Calculated properties

With r²SCAN+rVV10, we obtain for an N atom (bonded to 2 C and Hf, and to Ir of the surface; one of 2 alike) of intact adsorbed Hf(NMe2)4 on clean Ir(111) (coverage 0.98 per nm²) a N–C bond length of 1.47 angstrom, a N–Hf bond length of 2.34 angstrom, an adsorbate–surface N–Ir bond length of 2.12 angstrom and a vertical position with respect to the top non-H surface atom prior to adsorption of 2.3 angstrom. Calculations on the (N_i + C_i) complex in 4H-silicon carbide (No. 186) (4H polytype, charge -1, C1 symmetry) with HSE06 at r²SCAN's lattice yield a d(N–C) at the defect of 1.443 angstrom and an interatomic distance d_C–C from the defect C, averaged over 2 adjacent C atoms of 1.530 angstrom. Calculations on an N atom (bonded to 2 C and 2 Al; one of 2 alike) of gaseous tris(dimethylamido)aluminium dimer ([Al(NMe2)3]2) (isolated molecule) with r²SCAN+rVV10 yield a N–C bond length of 1.48 angstrom, a smallest bond length d(N–Al) of 1.96 angstrom and a distance from N to its farthest bonded Al neighbor of 1.98 angstrom. Calculations on an N atom (bonded to 2 C, and to Hf of the surface) of intact adsorbed pyridine on fluorinated m-HfO2(-111) at a coverage of 18.3 F atoms nm⁻² (coverage 0.76 per nm²) with r²SCAN+rVV10 (remark: the surface is metastable, as it has a lower form; a bond of the surface opens) yield a N–C bond length of 1.34 angstrom, an adsorbate–surface N–Hf bond length of 2.39 angstrom and a vertical position with respect to the top non-H surface atom prior to adsorption of 0.2 angstrom. With r²SCAN+rVV10, we obtain for an N atom (in C8H25N4Zr; bonded to 2 C and Zr, and to Ga of the surface) of reacted Zr(NMe2)4 (turned into C8H25N4Zr (with H from the slab, on Ga and O)) on amorphous InGaZnO4 bearing 6.9 OH groups per square nanometer (coverage 0.86 per nm²) (remark: one small patch, and a learned potential made the glass; the surface is metastable, as it has a lower form; other products may be lower) a N–C bond length of 1.48 angstrom, a N–Zr bond length of 2.44 angstrom, an adsorbate–surface N–Ga bond length of 1.96 angstrom and a vertical position with respect to the top non-H surface atom prior to adsorption of 0.8 angstrom. Calculations on an N atom (in C6H18N3Si; bonded to 2 C and Si; one of 2 alike) of the adsorbed product of the step O-H* + SiH(NMe2)3 → O-Si(NMe2)3* + H2 on (101) face of alpha-cristobalite SiO2 carrying 4.9 hydroxyls per square nanometre as single silanols (coverage 0.61 per nm²) with r²SCAN+rVV10 (remark: the product may have lower forms) yield a N–C bond length of 1.45 angstrom, a N–Si bond length of 1.70 angstrom and a vertical position with respect to the top non-H surface atom prior to adsorption of 2.5 angstrom. Calculations on an N atom (in C6H18HfN3; bonded to 2 C and Hf; one of 3 alike) of the adsorbed product of the step O-H* + Hf(NMe2)4 → O-Hf(NMe2)3* + HNMe2 on (111) face of TiN with a full O adlayer, one-third H-capped, occupying the positions of the missing next N layer (coverage 1.08 per nm²) with r²SCAN+rVV10 (remark: an idealized termination; the product may have lower forms) yield a N–C bond length of 1.45 angstrom, a N–Hf bond length of 2.02 angstrom and a vertical position with respect to the top non-H surface atom prior to adsorption of 2.9 angstrom. Calculations on an N atom (bonded to 2 C and Si, and to Mg of the surface) of intact adsorbed SiMe3(NMe2) on clean MgO(100) surface (coverage 0.71 per nm²) with r²SCAN+rVV10 yield a N–C bond length of 1.47 angstrom, a N–Si bond length of 1.78 angstrom, an adsorbate–surface N–Mg bond length of 2.46 angstrom and a vertical position with respect to the top non-H surface atom prior to adsorption of 2.6 angstrom. With r²SCAN+rVV10, we obtain for an N atom (in C2H6N; bonded to 2 C, and to Ga of the surface) of the adsorbed product of the step Hf(NMe2)4 → Hf(NMe2)3* + NMe2* on clean GaAs(110) surface (coverage 0.74 per nm²) (remark: the product may have lower forms) a N–C bond length of 1.44 angstrom, an adsorbate–surface N–Ga bond length of 1.87 angstrom and a vertical position with respect to the top non-H surface atom prior to adsorption of 1.4 angstrom. Calculations on an N atom (in C6H16NSi; bonded to 2 C and Si) of reacted SiH3(NiPr2) (split into C6H16NSi (on O) and H (on Mo)) on p(2×1)-O/Mo(110) (0.5 ML, threefold hollow) (coverage 0.89 per nm²) with r²SCAN+rVV10 (remark: other products may be lower) yield a N–C bond length of 1.48 angstrom, a N–Si bond length of 1.69 angstrom and a vertical position with respect to the top non-H surface atom prior to adsorption of 2.8 angstrom. With r²SCAN+rVV10, we obtain for an N atom (bonded to 3 C) of gaseous bis(1-dimethylamino-2-methyl-2-propoxo)germanium (Ge(dmamp)2) (isolated molecule) a N–C bond length of 1.46 angstrom. Calculations on an N atom (bonded to 2 C and Zr; one of 2 alike) of intact adsorbed Zr(NMe2)4 on Ru(0001) surface with a 1/4 ML p(2×2) oxygen adlayer in hcp hollow sites (coverage 0.99 per nm²) with r²SCAN+rVV10 yield a N–C bond length of 1.45 angstrom, a N–Zr bond length of 2.06 angstrom and a vertical position with respect to the top non-H surface atom prior to adsorption of 3.2 angstrom. Calculations on an N atom (in C2H6N; bonded to 2 C, and to Si of the surface) of reacted Ta(NMe2)5 (split into C8H24N4Ta (on Co and Si) and C2H6N (on Si)) on clean CoSi2(111) surface with Si–Co–Si trilayer termination (coverage 0.91 per nm²) with r²SCAN+rVV10 (remark: other products may be lower) yield a N–C bond length of 1.45 angstrom, an adsorbate–surface N–Si bond length of 1.78 angstrom and a vertical position with respect to the top non-H surface atom prior to adsorption of 1.8 angstrom. With r²SCAN+rVV10, we obtain for an N atom (bonded to 2 C and Zr; accepting an H bond from O; one of 4 alike) of intact adsorbed Zr(NEtMe)4 on (0001)-oriented α-Al2O3 with its surface hydroxylated to 15.3 bridging OH per nm² (coverage 0.73 per nm²) a N–C bond length of 1.46 angstrom, a N–Zr bond length of 2.13 angstrom, a H···A hydrogen-bond length (accepted from O) of 1.86 angstrom and a vertical position with respect to the top non-H surface atom prior to adsorption of 2.7 angstrom. With r²SCAN+rVV10, we obtain for an N atom (in C6H18HfN3; bonded to 2 C and Hf, and to W of the surface; one of 2 alike) of the adsorbed product of the step Hf(NMe2)4 → Hf(NMe2)3* + NMe2* on clean W(110) (coverage 0.88 per nm²) (remark: the product may have lower forms) a N–C bond length of 1.47 angstrom, a N–Hf bond length of 2.17 angstrom, an adsorbate–surface N–W bond length of 2.26 angstrom and a vertical position with respect to the top non-H surface atom prior to adsorption of 2.4 angstrom. Calculations on an N atom (in C3H8N; bonded to 2 C, and to Si of the surface) of the adsorbed product of the step Si-H* + Hf(NEtMe)4 → Si-NEtMe* + HfH(NEtMe)3 on hydrogen-passivated Si(100)-2×1 surface with a single H on every dimer atom (coverage 0.85 per nm²) with r²SCAN+rVV10 (remark: the product may have lower forms) yield a N–C bond length of 1.46 angstrom, an adsorbate–surface N–Si bond length of 1.73 angstrom and a vertical position with respect to the top non-H surface atom prior to adsorption of 1.7 angstrom. Calculations on an N atom (in C6H18HfN3; bonded to 2 C and Hf) of the adsorbed product of the step O-H* + Hf(NMe2)4 → O-Hf(NMe2)3* + HNMe2 on hydroxylated monoclinic ZrO2(-111) surface (4.5 bridging OH/nm²) (coverage 0.75 per nm²) with r²SCAN+rVV10 (remark: the product may have lower forms) yield a N–C bond length of 1.45 angstrom, a N–Hf bond length of 2.07 angstrom and a vertical position with respect to the top non-H surface atom prior to adsorption of 3.2 angstrom. With r²SCAN+rVV10, we obtain for an N atom (in C8H25HfN4; bonded to 2 C and Hf; one of 3 alike) of reacted Hf(NMe2)4 (turned into C8H25HfN4 (with H from the slab, on O)) on β-Si3N4(0001) with 6.0 OH and 6.0 NH per nm² (coverage 0.67 per nm²) (remark: the surface is metastable, as it has a lower form; other products may be lower) a N–C bond length of 1.45 angstrom, a N–Hf bond length of 2.04 angstrom and a vertical position with respect to the top non-H surface atom prior to adsorption of 2.1 angstrom. Calculations on the point defect N_i in diamond (carbon) (charge +1, C2 but nearly C2v symmetry) with HSE06 at r²SCAN's lattice yield a defect bond length d_N-C (shortest) of 1.254 angstrom.